Simulation summary

| formula | space group | functional | surface energy σ [J/m2] |
|---|---|---|---|
| (001) H2SiCO surface | Pnma | r2SCAN+rVV10 | 0.11 |